First-principles data

DFT-LDA run on PtPdGe in P4/nmm (remark: doubtful: it includes the strain energy of another functional's geometry) finished: formation enthalpy = -0.4 eV/atom